First-principles data

Crystal  Symmetry  System  Functional  Result
orthorhombic AlMn3As3  C222_1  -  DFT (r2SCAN)  formation energy -0.46 eV per atom
monoclinic RuSbTe4  P2/m  no spin  r2SCAN+rVV10  density 7.36 g/cm³; cohesive energy 3.46 eV/atom; states at Fermi level 0.325 per eV per atom
trigonal Hf3C2N  P-3m1  -  DFT (r2SCAN)  net magnetic moment 0.00 μB per atom
rhombohedral HfAg2O3  R-3c  -  DFT (r2SCAN)  computed band gap 1.39 eV